Simulation summary

Formula  Symmetry  Method  Self-consistent anisotropy field B$_a$ at the r2SCAN level [T]  Self-consistent magnetic hardness factor κ at the r2SCAN level  Upper bound on (BH)_max from self-consistent r2SCAN [kJ/m³]  Magnetic polarization (J = μ_0M) from r2SCAN [T]
tungsten iron carbide (W$_2$Fe$_6$C)  Pmmm  DFT-r2SCAN  6.4  1.44  471  1.54
Cr2 Po1 Te2  C2/c  DFT-r2SCAN  11.9  3.33  57  0.53
C14 WFe$_2$  -  DFT-r2SCAN  -7.3  0.00  0  1.56
Fe6SnGe  P4/mmm  DFT-r2SCAN  1.7  0.70  600  1.74
Hf-Fe-Co compound Hf$_4$Fe$_7$Co  P-3m1  DFT-r2SCAN  5.0  1.59  192  0.98
YFeOs  Cmcm  DFT-r2SCAN  16.8  3.89  62  0.56
iron cobalt phosphide (Fe$_5$CoP$_3$)  Amm2  DFT-r2SCAN  1.8  0.96  202  1.01
HfFe4P2  P42/mnm  DFT-r2SCAN  1.6  0.80  291  1.21
Zr-Fe-Os compound Zr$_2$Fe$_3$Os  P6$_3$/mmc  DFT-r2SCAN  4.3  1.67  119  0.77
Mn2BiAs  Pnma  DFT-r2SCAN  5.5  1.60  233  1.08
B2 Co1 Mn4 Si1  I4/mcm  DFT-r2SCAN  -0.6  0.00  0  1.69
iron aluminum boride (Fe$_5$AlB$_2$)  I4/mcm  DFT-r2SCAN  -1.3  0.00  0  1.63